## Ru$_{2}$Co$_{2}$NiAl$_{5}$(010) in Amm2, 8.1 Å film
HSE results
net magnetic moment μ: 0.24 μB per atom

## Rh$_{4}$NiZn(010) in C2/m, 3.9 Å film
GGA-PBEsol results
spin polarisation in the vicinity of the Fermi level: -14.53 %
max. atomic spin moment m$_{s}$: 0.411 μ_B